At the r²SCAN + T-matrix and Boltzmann transport level, a palladium dopant on a silicon site in 4H-silicon carbide (space group P63mc, #186) (4H polytype, hexagonal silicon site, q = -1, 3 unpaired spins, without phonon-carrier scattering, defect density 1e20 cm⁻³, orientation-averaged) (remark: this method missed its lab check on dopants that give free carriers; the defect's scattering is probably a little low; leaves out scattering by the defect's spin or reorientation) shows a lattice thermal conductivity κ_L at room temperature including only the force-constant perturbation of the defect of 260 W/(m K).